## Mg2Zr3In3 (C222, no. 21)
DFT (LDA) results
remark: doubtful: it includes the strain energy of another functional's geometry
excess enthalpy over a mechanical mixture of I4/mmm MgZr3 and I4/mmm MgIn3: -102.6 meV atom⁻¹

## MgZr2In (Fmmm, no. 69)
DFT-r2SCAN results
remark: doubtful: the cell and its end members may not have kept one structure
excess enthalpy over a mechanical mixture of I4/mmm MgZr3 and I4/mmm MgIn3: -238.0 meV atom⁻¹

## Mg2ZrIn5 (C222, no. 21)
MACE-MPA-0 (machine-learned potential) results
remark: doubtful: the cell and its end members may not have kept one structure
excess enthalpy over a mechanical mixture of I4/mmm MgZr3 and I4/mmm MgIn3: -60.42 meV atom⁻¹